Computed values

[r2SCAN] interstitial H near the interface of Al2O3 on cation-terminated In0.5Ga0.5As(001), 0.4 Å into the amorphous Al2O3 from interface 1, the upper cation-terminated (001) face of In0.5Ga0.5As against Al2O3, bonded to 1 O at charge +1, bonded to 1 In at charge -1 (remark: one site in one model; one charge is only metastable; includes a wider rearrangement of the stack; not converged with the cell's size; the same calculation in HSE06 missed its lab check): +1/-1 trap level above the In0.5Ga0.5As valence band edge = 0.84 eV
[RPBE] Ge dangling bond with mixed back-bonding (two Si, one Ge) near SiO2-covered relaxed Si0.5Ge0.5(001), 0.9 Å into the Si0.5Ge0.5 from interface 1, total charge 0, reaction: Ge-H → H in one of that atom's back bonds (remark: one path at one site in one model; the products have a lower arrangement; the same calculation in HSE06 missed its lab check): Ea,rev = 0.19 eV, EFS − EIS = 1.25 eV